We ran r²SCAN+rVV10 on BaSi in Cmcm, #63 and found that its volumetric elastic modulus is 37 GPa, its G-modulus is 21 GPa and its elastic modulus (E) is 53 GPa. We ran r²SCAN+rVV10 on LaIn₃ in Pm-3m, #221 and found that its volumetric elastic modulus is 58 GPa, its G-modulus is 32 GPa and its elastic modulus (E) is 80 GPa. We ran r²SCAN+rVV10 on Zr₂VAs₂ in P4/nmm, #129 and found that its volumetric elastic modulus is 145 GPa, its G-modulus is 76 GPa and its elastic modulus (E) is 195 GPa. We ran r2SCAN on Nb₄N₅ in I4/m, #87 and found that its volumetric elastic modulus is 290 GPa, its G-modulus is 171 GPa and its elastic modulus (E) is 428 GPa.